First-principles data

We ran r2SCAN+rVV10 on the reaction SbH3(g) → SbH2* + H* (dissociative adsorption) at the two atoms of one dimer (bare Si and bare Si) on otherwise H-passivated Si(001)-2×1 surface (A = 2.36 nm² per surface cell) (remark: not checked against measurements) and found that its energy of adsorption before reaction, with negative values for bound states is -0.76 eV and its reaction energy from separated reactants to product is -2.78 eV.
We ran RPBE//r2SCAN+rVV10 on the etch step (*O)2Si(OH)2 + H3PO4(g) → (*O)Si(OH)2(OPO(OH)2) + *OH (H3PO4 breaking the Si-O back bond; once the site has reacted with 1 H2O) on SiO$_2$(101) (α-cristobalite) with a surface hydroxyl density of 4.9 nm⁻² in the form of single silanols (surface area of 1.63 nm² per cell) (remark: not checked against measurements) and found that its energy of adsorption before the reaction step (negative if bound) is -0.70 eV, its reaction energy relative to the separated reactants is 0.10 eV and its reaction energy from the separated reactants to the product, at the best site found is -0.30 eV.